Simulation summary

[r²SCAN+rVV10] non-defective Hf-O bond near the HfO2-on-InAs(001) interface (In-terminated), 3.2 Å into the amorphous HfO2 from interface 1, the upper cation-terminated (001) face of InAs against HfO2, total charge 0, reaction: among the atoms of Hf-O + H2, a step that breaks In-O, In-O, O-Hf, O-Hf, Hf-O and H-H and forms In-O, In-H, O-Hf, O-H, O-Hf, Hf-O and Hf-O (remark: one path at one site in one model; not checked against measurements): EIS − E(site⁰) − E(H2, gas) = 0.23 eV, EFS − E(site⁰) − E(H2, gas) = 0.55 eV
[r2SCAN] a regular Si-O bond near the interface of monoclinic HfO2(001) on amorphous SiO2, 0.6 Å into the amorphous SiO2 from interface 2, total charge 0, reaction: Si-O + H2 → Si-H + H-O (remark: one path at one site in one model; the bonds that change differ from those named; not checked against measurements): EIS − E(site⁰) − E(H2, gas) = -0.03 eV, ETS relative to neutral site + H2(g) = 2.99 eV, EFS − E(site⁰) − E(H2, gas) = 2.11 eV